Q: What does r2SCAN meta-GGA give for Ta2VN5 [No. 2]?
A: The enthalpy of formation is -1.06 eV/atom.

Q: What does r2SCAN meta-GGA give for Ta2Zn4N [P3]?
A: The enthalpy of formation is -0.40 eV/atom.